r2SCAN+rVV10 run on Br-terminated Ge(111) with one Br per top-layer Ge atom, etch step (*Ge)3GeBr + Cl2(g) → (*Ge)2GeBrCl + *GeCl (Cl2 breaking the Ge-Ge back bond), periodic surface cell, 1.25 nm² in area (remark: not checked against measurements; an adsorbed atom ends beneath the surface) finished: E_rxn at the lowest-energy site found, separated reactants → product = 0.80 eV
PBE0-D3(BJ) on r2SCAN+rVV10 geometries run on amorphous phase of Y2O3, reaction Y-O + NH3 → Y-NH2 + H-O of one molecule with one Y-O bond, a single bond of length 2.12 Å selected for low TS energy, target Y bound to 5 O, departing O bound to 4 Y at 96°, 98° and 160° from the bond (remark: the same calculation in r2SCAN+rVV10 missed its lab check on reaction energies; a learned potential made the glass; other bonds change too; the search is unsure in glasses with a metal; the attacked bond doesn't fully break) finished: reaction energy relative to the gas-phase molecule and the pristine glass (negative = exothermic) = -0.53 eV
r2SCAN+rVV10//rev-vdW-DF2 run on reaction Rh(MeCp)(chd)* → Rh(cyclo[C(CH2)CHCHCHCH])(chd)* + H* on Rh(100), chd: 1,3-cyclohexadiene (remark: this method puts whole depositions too far uphill; an adsorbed state has a lower form, perhaps behind a barrier; an adsorbate's ring lies on the surface, and has nearly left its metal) finished: reaction energy with each species adsorbed separately = -3.48 eV
optB88-vdW//rev-vdW-DF2 run on elementary step cyclo[CH(SiI2)CHCHCHCH]_ads → Cp_ads + SiI2_ads at the cobalt/silicon-terminated CoSi2(110) surface (remark: not checked against measurements; an adsorbate has partly split) finished: reaction energy with each species adsorbed separately = 0.09 eV
r2SCAN+rVV10//rev-vdW-DF2 run on the reaction CH3CH2CH* → CH3CH2C* + H* on Mo/Si-terminated tetragonal MoSi2(110) (remark: not checked against measurements) finished: reaction energy with each species adsorbed separately = -0.33 eV
rev-vdW-DF2 run on dissociation of adsorbed HCl into Cl and H on the mixed Al/Rh-terminated (110) surface of RhAl at a precoverage of 6.9 Cl per nm², slab area 1.01 × 10⁻¹⁴ cm² per cell (remark: not checked against measurements; an adsorbed state may be short-lived) finished: reaction energy with each species adsorbed separately = -0.85 eV
rev-vdW-DF2 run on CCHCHC(ads) → CHCHC(ads) + C(ads) on Al-terminated Ni2Al3(10-11) (remark: not checked against measurements) finished: reaction energy with each species adsorbed separately = -0.36 eV
RPBE//rev-vdW-DF2 run on scission of surface-bound CH3OH into surface-bound CH3 and OH on Mo(110) predosed with I to 6.2 atoms/nm², slab area 1.12 × 10⁻¹⁴ cm² per cell (remark: not checked against measurements) finished: reaction energy with each species adsorbed separately = -0.87 eV
RPBE//r2SCAN+rVV10 run on diamond(100)-(2×1) surface whose dimer atoms each carry one H, etch step F2(g) → 2 F (near the surface, with no covalent bond to it), with none of the surface's bonds parted, where those two aren't free atoms, but lie 2.0 Å apart as the molecule's anion (the first reaction of F2 near the C-C back bond of (*C)2(*CH)CH), periodic surface cell, 1.01 nm² in area (remark: not checked against measurements; the gas has taken charge in one state, which semilocal DFT tends to put too low) finished: reaction energy from the separated reactants to the product = -0.27 eV
r2SCAN+rVV10 run on amorphous phase of In2O3, reaction In-O + HBr → In-Br + H-O of one molecule with one In-O bond, attack at the In of one InO6 unit, on a typical 2.24 Å bond whose leaving O is shared by 4 In at 90°, 110° and 167° to it (remark: this method missed its lab check on reaction energies; a learned potential made the glass; other bonds change too; the search is unsure in glasses with a metal; the molecule falls apart with no barrier; the energy may include a settling of the glass) finished: reaction energy relative to the gas-phase molecule and the pristine glass (negative = exothermic) = 1.54 eV
rev-vdW-DF2//r2SCAN+rVV10 run on α-quartz SiO2(0001) with 9.7 F per nm², etch step (*O)SiF3 + *Si-F → *O-*Si + SiF4(g) (SiF4 leaving, with a neighbour's F; once the site has reacted with 1 HF), 1.44 nm² cell (remark: not checked against measurements) finished: reaction energy to the adsorbed products, before desorption = 2.11 eV
optB88-vdW//rev-vdW-DF2 run on elementary step HCOOH* → HCO* + OH* on the Ir(111) surface precovered by acetylacetonate (1.9 per nm²), 1.61 nm² cell, acac: acetylacetonate (remark: not checked against measurements) finished: reaction energy with each species adsorbed separately = -0.07 eV
rev-vdW-DF2 run on the reaction N2H4* → 2 NH2* on Ru(0001) precovered with 5.9 Cl per nm², 1.02 nm² cell (remark: not checked against measurements) finished: reaction energy with each species adsorbed separately = -1.08 eV
optB88-vdW//rev-vdW-DF2 run on the reaction SiClOC(CH3)(CHC(CH3)(O))* → SiOC(CH3)(CHC(CH3)(O))* + Cl* on Sc/Si-terminated ScSi(010) (axes c < a < b) (remark: not checked against measurements) finished: reaction energy with each species adsorbed separately = -0.86 eV
RPBE//rev-vdW-DF2 run on reaction Ti(CH3CH(CH3)O)4* → Ti(CH3CH(CH3)O)3* + CH3CH(CH3)O* on Si/Ti-terminated Ti5Si3(0001) (remark: this method puts whole depositions too far uphill; the program warned about an electronic state) finished: reaction energy with each species adsorbed separately = -1.23 eV
r2SCAN+rVV10 run on clean Co(0001), reaction F* + SiMe3* → SiMe3F (ligand's removal by a reducing agent's fragment; following SiMe3F → SiMe3* + F*; the grafted Si is bonded to three Co of the surface), slab model with a 0.84 nm² lateral cell (remark: not checked against measurements; its electronic state is in doubt) finished: reaction energy to the adsorbed products, before desorption = -0.10 eV, product desorption energy = 0.53 eV
RPBE//rev-vdW-DF2 run on reaction Zr(MeCp)* → Zr* + (MeCp)* on Al-terminated D023-ZrAl3(110) (remark: this method puts whole depositions too far uphill) finished: reaction energy with each species adsorbed separately = 2.00 eV
HSE06-D3(BJ)//r2SCAN+rVV10 run on otherwise H-terminated Si(110), reaction I* + H* → HI(g) (recombinative desorption) at two top atoms that face each other across a trough (Si-I and Ge-H), slab model with a 1.25 nm² lateral cell (remark: not checked against measurements) finished: reaction energy with products at infinite separation = 3.06 eV
optB88-vdW//rev-vdW-DF2 run on surface reaction CNH_ads → CN_ads + H_ads on single-crystal Pt(111) (remark: not checked against measurements) finished: reaction energy with each species adsorbed separately = 0.63 eV
RPBE//rev-vdW-DF2 run on CHCHC(C)CHCH* → CHCHCCHCH* + C* on the Si-terminated (210) facet of HfSi in the b < c < a axis setting (remark: not checked against measurements; the surface itself rearranges) finished: reaction energy with each species adsorbed separately = 0.37 eV
optB88-vdW//rev-vdW-DF2 run on reaction Ti(cyclo[CCHCHCHCHCH])(C6H6)* → Ti(C6H6)* + cyclo[CCHCHCHCHCH]* on Si-terminated TiSi(210) (axes b < c < a) (remark: this method puts whole depositions too far uphill; an adsorbate's ring lies on the surface, and has nearly left its metal) finished: reaction energy with each species adsorbed separately = -0.07 eV
RPBE//rev-vdW-DF2 run on AlH(CH3)2* → AlH(CH3)* + CH3* on I-precovered, Al-terminated Al3Ta(110) (5.7 I/nm²), slab area 1.4 × 10⁻¹⁴ cm² per cell (remark: this method puts whole depositions too far uphill; an adsorbed state may be short-lived; the layer rearranges into a higher form than its reference, and a lower one may exist) finished: reaction energy with each species adsorbed separately = 0.53 eV
r2SCAN+rVV10 run on amorphous InGaZnO4 with a surface OH concentration of 6.9 per nm², reaction O-In(acac)2* + H2O → O-In(OH)(acac)* + Hacac (co-reactant's ligand exchange; following O-H* + In(acac)3 → O-In(acac)2* + Hacac; the grafted In is bonded to two O of the surface), slab model with a 1.16 nm² lateral cell (remark: not checked against measurements; one patch of a glass that a learned potential made) finished: reaction energy ΔE, separated reactants → separated products, at the most favorable site found = 0.44 eV
rev-vdW-DF2 run on dissociation step *O2 → 2 *O on the (100) facet of HfN terminated by both Hf and N (remark: not checked against measurements) finished: reaction energy with each species adsorbed separately = -3.00 eV
r2SCAN+rVV10//rev-vdW-DF2 run on the reaction cyclo[CH(SiH)CHCHCHCH]* → (Cp)* + SiH* on Si/Ti-terminated C54-TiSi2(131) (axes a < b < c) (remark: not checked against measurements) finished: reaction energy with each species adsorbed separately = -0.98 eV
r2SCAN+rVV10//rev-vdW-DF2 run on CH2CH* → C2H2* + H* step on a η2-CuAl(001) slab with Al/Cu termination, Miller indices referred to axes b < c < a (remark: not checked against measurements) finished: reaction energy with each species adsorbed separately = 0.21 eV
r2SCAN+rVV10//rev-vdW-DF2 run on reaction cyclo[C(CH3)(Si)CHCHCHCH]* → (MeCp)* + Si* on Si-terminated ZrSi2(021) (axes c < a < b) (remark: not checked against measurements) finished: reaction energy with each species adsorbed separately = -0.36 eV
r2SCAN+rVV10//rev-vdW-DF2 run on reaction Ru(chd)* → Ru* + chd* on Al/Ru-terminated RuAl(110), chd: 1,3-cyclohexadiene (remark: this method puts whole depositions too far uphill; the slab's lower magnetic state isn't used) finished: reaction energy with each species adsorbed separately = 0.31 eV
optB88-vdW//rev-vdW-DF2 run on reaction Al(CH3)* → Al* + CH3* on Al/Ni-terminated NiAl(110) precovered with 5.3 Al(CH3) per nm², slab area 0.94 × 10⁻¹⁴ cm² per cell (remark: this method puts whole depositions too far uphill) finished: reaction energy with each species adsorbed separately = 1.29 eV
r2SCAN+rVV10 run on amorphous phase of ZrO2, reaction Zr-O + CH3OH → Zr-OCH3 + H-O of one molecule with one Zr-O bond, at one 2.18 Å Zr–O bond chosen for a low-energy product, with the attacked Zr bonded to 6 O and the leaving O bonded to 4 Zr at 100°, 103° and 106° to the bond (remark: this method missed its lab check on reaction energies; a learned potential made the glass; other bonds change too; the search is unsure in glasses with a metal; the attacked bond doesn't fully break) finished: reaction energy relative to the gas-phase molecule and the pristine glass (negative = exothermic) = -0.40 eV
optB88-vdW//rev-vdW-DF2 run on reaction [CH3][N]1[SiH]2[N]([CH3])[C]12[CH3]* → [CH3][N]1[Si]2[N]([CH3])[C]12[CH3]* + H* on Ni(111) (remark: not checked against measurements) finished: reaction energy with each species adsorbed separately = -0.29 eV
RPBE//r2SCAN+rVV10 run on bare β-Ga2O3(010), etch step HCl(g) → Cl (on 2 Ga) + H (on 1 O) (HCl splitting its H-Cl bond, starting over Ga and O), 1.37 nm² cell (remark: not checked against measurements; the surface is metastable, as it has a lower form) finished: reaction energy from separated reactants to product = -1.81 eV, ΔE of the same dissociation, separated reactants to lowest-energy product found, bonding not necessarily as in the equation = -1.91 eV